With PBEsol ΔSCF on HSE06 geometries, we obtain for a Si atom (bonded to 3 Si at 2.34 to 2.37 Å; 0.0 Å from the defect's centre; 0.3 Å into the Si from the interface) at a Si dangling bond (backed by three Si, a model of the Pb1 centre) (charge -1; 0.3 Å into the Si from the interface) in a stack of N-incorporated SiO2 on Si(001) (remark: atoms' shifts narrowly missed their lab check; one small model of the interface; the frozen core made Si's shifts 12% too large in test molecules) a core-level Si 2p binding-energy shift (relative to the mean line inside the Si without the defect) of -1.33 eV, an initial-state part of the Si 2p shift (relative to the mean line inside the Si without the defect) of -1.45 eV and a final-state (screening) part of the Si 2p shift (relative to the mean line inside the Si without the defect) of 0.12 eV. Calculations on Li at an interstitial site next to O at an interstitial site in diamond cubic Si in Fd-3m, cubic (charge +1, atom: Si with 1 O at 1.65 Å, 3 Si at 2.32 to 2.36 Å and 1 Li at 2.55 Å, 1.7 Å from the defect) with PBEsol ΔSCF on r2SCAN geometries (remark: such values missed their lab check; one k-point can split like atoms by about 0.3 eV; the frozen core may make Si's shifts 10 to 20% too large) yield a core-level Si 2p binding-energy shift (relative to the perfect crystal) of 1.00 eV.